Ni2Mn (space group P-3m1); HISS (remark: not the ground state); net magnetization: 1.73 μ_B/atom
YCo5 (space group P6/mmm), +0.5% uniaxial strain along [11-20]; PET-OMat-S (machine-learned potential); E_strained − E_unstrained: 0.148 meV/atom; uniaxial stress σ (positive in tension): 0.674 GPa
Mo2W2S7Te (space group P3m1), ε_[11-20] = -0.8%, uniaxial; HSE06+D3; lattice parameter a: 3.177 Å; lattice parameter c: 25.52 Å; crystallographic density Dx: 6.821 g/cm³; nearest-neighbor distance averaged over all atoms: 2.411 Å; min. Mo–1NN distance: 2.370 Å; first-shell Mo bond distance (max.): 2.673 Å
BaNiGe3 (space group I4mm), keeping the BaPtGe3 lattice; PBEsol+DMFT; calculated energy gap: 0.00 eV
Hf2ZrSnS8 (space group P1), P1 ordered phase; SevenNet-l3i5+D3(BJ) (machine-learned potential); formation enthalpy: -1.38 eV atom⁻¹
MgMn2Sn2O5 (space group Cm); hybrid DFT (HSE06) (remark: not the ground state; doubtful: it includes the strain energy of another functional's geometry); formation enthalpy: -1.63 eV atom⁻¹
CeLaCd3Pb3 (space group P-4m2), +2.4% (100) biaxial strain; DFT-PBEsol; average DOS within approximately ±0.2 eV of the Fermi level: 1.392 states/eV per atom; E_strained − E_unstrained: 7.592 meV/atom; ⟨σ∥⟩ (tension positive): 1.853 GPa
AuRhGeS4 (space group Imma), -2.25% (100) biaxial strain, out-of-plane dimension fixed; DFT (r2SCAN); calculated direct gap Eg,dir: 0.987 eV
CdZn4S3Se2 (space group I-4m2); PET-MAD-S 1.6 (machine-learned potential); lowest optical-branch frequency at the BZ center (negative for an imaginary mode): 37.32 cm-1
ZrRuCoGa (space group F-43m); DFT (LDA); cell volume per atom: 13.9 Å³/atom
CoSn (space group C2/m); DFT-PBEsol; Debye characteristic temperature from elastic data: 366.9 K
La2Sc4As2S (space group Cm), -2.4% (001) biaxial strain; DFT-PBEsol; average DOS within approximately ±0.2 eV of the Fermi level: 0.915 states/eV per atom; E_strained − E_unstrained: 9.417 meV/atom; ⟨σ∥⟩ (tension positive): -2.768 GPa
C2H6Br5SeTa (space group Cmc2_1), +1.6% (100) biaxial strain; HSE06+D3(BJ); calculated direct gap Eg,dir: 2.966 eV; hole effective mass (harmonic mean over directions): 2.253 mₑ; E_strained − E_unstrained: 0.615 meV/atom; ⟨σ∥⟩ (tension positive): 0.310 GPa
UBi2O6 (space group P-3m1), +1.5% (0001) biaxial strain; HSE06+BSE (remark: doubtful); binding energy of the lowest Q = 0 exciton: 0.320 eV; energy of the first bright exciton: 2.884 eV; refractive index at 589 nm including excitonic effects: 2.767
Sc5Ni (space group C2/m), pressure: 4 GPa; DFT (r2SCAN); lattice parameter a: 10.90 Å; unit cell dimension b: 3.274 Å; lattice parameter c: 7.457 Å; crystallographic density Dx: 3.812 g/cm³; nearest-neighbor distance averaged over all atoms: 2.754 Å; min. Sc–1NN distance: 2.620 Å
C6Cl4S4 (space group P2_1/c), ε_[001] = -1.2%, uniaxial; r²SCAN+D3(BJ); electron effective mass m*: 1.47 mₑ